Calculated properties

compound	space group	system	functional	CO adsorption energy (HSE06) [eV]
La2PbTe	P4/mmm	(110) surface	the study of adsorption in HSE06 (starting from r²SCAN+rVV10's structures)	-0.50